DFT results

HLE17 gives a freestanding sheet of YPSe4 in P-1, No. 2 (1L) a CBM depth below vacuum of 5.66 eV.
r²SCAN gives a (10-10)-cut slab of Na3Sr3Sb2Bi (≈14-Å-thick layer with the outermost Sr substituted by Eu, indices in the ordered crystal's lattice basis) a CBM depth below vacuum of 2.32 eV.
HSE06 predicts that the (100) face of ordered Cd0.4Zn0.6S0.2Se0.8 in C2, No. 5 (slab thickness = 13.7 Å) has a CBM depth below vacuum of 4.29 eV.
HLE16 gives the (010) face of ordered Sr0.2Ca0.8O in C2/m, No. 12 (slab thickness = 5.1 Å) a CBM depth below vacuum of 1.58 eV.
r2SCAN+D3(BJ) gives a freestanding sheet of ordered W0.5Mo0.5STe in P2/m, No. 10 (1L) (remark: doubtful) a CBM depth below vacuum of 3.27 eV.
HSE06 gives the (100) surface of AuTlS2 in P4/mbm (14.8 Å film) a CBM depth below vacuum of 4.72 eV.
GGA-PBEsol predicts that the (010) surface of Sr3As2 in Immm (11.9 Å film) has a CBM depth below vacuum of 2.81 eV.
HISS gives the (010) face of LaO2 in Amm2, No. 38 (slab thickness = 3.7 Å) a CBM depth below vacuum of 0.88 eV.
r²SCAN gives the (010) face of zinc metastannate (ZnSnO3) in Pnc2, No. 30 (slab thickness = 7.8 Å) a CBM depth below vacuum of 4.51 eV.
r²SCAN gives the (100) face of LiAgSO4 in I-4, No. 82 (slab thickness = 10.1 Å) a CBM depth below vacuum of 3.58 eV.
r²SCAN gives the (100) face of ordered SrS0.8Se0.2 in C2/m, No. 12 (slab thickness = 18.4 Å) a CBM depth below vacuum of 2.29 eV.
r2SCAN+D3(BJ) gives a freestanding sheet of scandium(III) selenide (Sc2Se3) in R-3m, No. 166 (1L) a CBM depth below vacuum of 4.87 eV.